DFT results

According to r2SCAN+SOC, Sc5Ge3 (P63/mcm) has a density of states N(E) averaged over approximately E$_F$ ± 0.4 eV of 0.577 states/eV per atom.
At the DFT-r2SCAN level, Co2Sn3 (P63/mmc) shows a density of states N(E) averaged over approximately E$_F$ ± 0.4 eV of 0.787 states/eV per atom.
At the DFT-HSE06 level, tin substituting for germanium (site 1 of 2) in La$_8$Ge$_5$Bi (I$\bar{4}$) (1 of 10 replaced) shows a density of states N(E) averaged over approximately E$_F$ ± 0.4 eV of 0.516 states/eV per atom.
At the DFT-r2SCAN level, a neutral vacancy on the zirconium sublattice in In$_2$Pd$_4$ZrHf (P$\bar{6}$m2) (supercell size: 32 atoms) shows a density of states N(E) averaged over approximately E$_F$ ± 0.4 eV of 0.581 states/eV per atom.
At the DFT-PBEsol level, arsenic substituting for selenium (next to 1 Ta and 2 W) in a sheet of WTaS$_2$Se$_2$ (1 of 12 replaced) shows a density of states N(E) averaged over approximately E$_F$ ± 0.4 eV of 0.474 states/eV per atom.
At the WC level, chromium substituting for iron (site 3 of 6) in Ni$_2$PdPtFe$_6$ (P4mm) (doped with 16.7% chromium) shows a density of states N(E) averaged over approximately E$_F$ ± 0.4 eV of 1.113 states/eV per atom, a DOS spin polarization near E$_F$ of -22.09 %, a total magnetic moment per cell of 14.7 Bohr magnetons and a maximum local spin moment of 2.717 Bohr magnetons.
According to vdW-DF2, CuRh$_3$Y$_2$ (R$\bar{3}$m) has a density of states N(E) averaged over approximately E$_F$ ± 0.4 eV of 0.735 states/eV per atom.
At the DFT-r2SCAN level, a neutral vacancy on the silver sublattice in AgAu (P$\bar{3}$m1) (supercell size: 36 atoms) (remark: doubtful) shows a density of states N(E) averaged over approximately E$_F$ ± 0.4 eV of 0.316 states/eV per atom.
According to MS-B86bl, Sr2Mg2SiGe (P4mm) has a density of states N(E) averaged over approximately E$_F$ ± 0.4 eV of 0.097 states/eV per atom.
According to DFT (LDA), S substituting for Sb in GaAl3N2Sb2 (Cmm2) (1 in 8) has a density of states N(E) averaged over approximately E$_F$ ± 0.4 eV of 0.233 states/eV per atom.
At the HISS level, MgAg2Zn6 (C2/m) shows a density of states N(E) averaged over approximately E$_F$ ± 0.4 eV of 0.209 states/eV per atom.
According to DFT-r2SCAN, a neutral gold antisite on the ruthenium site in AuRuNb$_6$ (Pm$\bar{3}$) (supercell size: 32 atoms) has a density of states N(E) averaged over approximately E$_F$ ± 0.4 eV of 0.864 states/eV per atom.
According to MS-B86bl, Ga$_8$Mg$_3$Sr$_3$ (C2/m) has a density of states N(E) averaged over approximately E$_F$ ± 0.4 eV of 0.312 states/eV per atom.
According to DFT-HSE06, Cl substituting for S in Sc4SbS2 (P21/m) (1 in 8) has a density of states N(E) averaged over approximately E$_F$ ± 0.4 eV of 0.423 states/eV per atom.
At the DFT-PBEsol level, a neutral yttrium antisite on the copper site in CuRu$_3$Y$_2$ (R$\bar{3}$m) (supercell size: 24 atoms) shows a density of states N(E) averaged over approximately E$_F$ ± 0.4 eV of 1.010 states/eV per atom.
At the DFT-HSE06 level, Sc$_4$SbS$_4$ (C2/m) shows a density of states N(E) averaged over approximately E$_F$ ± 0.4 eV of 0.261 states/eV per atom.